DFT (r2SCAN) run on C interstitial near SiO2 on polar-face 4H-SiC, 0.9 Å into the amorphous SiO2 from interface 1, the Si face, (0001), of 4H-SiC against SiO2, bonded to 1 C + 1 O + 1 Si at charge +2, bonded to 1 C + 2 Si at charge -2 (remark: one site in one model; the defect moves or rebonds away from this site; the same calculation in HSE06 missed its lab check) finished: E(+2/+1) − E_V in terms of the 4H-SiC valence band edge = 0.37 eV, E(+1/0) − E_V in terms of the 4H-SiC valence band edge = 1.20 eV, E(0/-1) − E_V in terms of the 4H-SiC valence band edge = 1.91 eV